Computed values

ωB97M-V/SMD//B3LYP-D4 predicts that the aqueous reaction of the OH⁻ anion with Zn(OH)(H2O)2-OSn(OH)3 (a model cluster for oxides of In, Ga, Zn or Sn, including IGZO and ITO) that breaks the Zn-O bond (3 further explicit waters, etchant at 1 mol/L, hydrolysis) (remark: this method missed its lab check; the change with temperature is unreliable; the metal has fewer neighbors than in many solids, so may react far more easily than its film; the metal may hold too few waters; ωB97M-V's barriers on metals are below measured ones; forms with a further bridge, which can be much lower, were left out) has an activation free energy at 80 °C (largest rise from the reactants or any earlier minimum) of 34.4 kJ/mol and a log₁₀(k_TST/s⁻¹) per bond (80 °C, [etchant] = 1 M) of 7.8.
ωB97M-V/SMD//B3LYP-D4 predicts that the reaction Si(OH)3-OAl(OH)2(H2O) + HF (aqueous Si–O cleavage, Al silicate cluster model) (3 further explicit waters, etchant at 1 mol/L, associative path) (remark: this method missed its lab check; the change with temperature is unreliable; the metal has fewer neighbors than in many solids, so may react far more easily than its film; the metal may hold too few waters; forms with a further bridge, which can be much lower, were left out) has an activation free energy at 80 °C (largest rise from the reactants or any earlier minimum) of 46.7 kJ/mol and a log₁₀(k_TST/s⁻¹) per bond (80 °C, [etchant] = 1 M) of 6.0.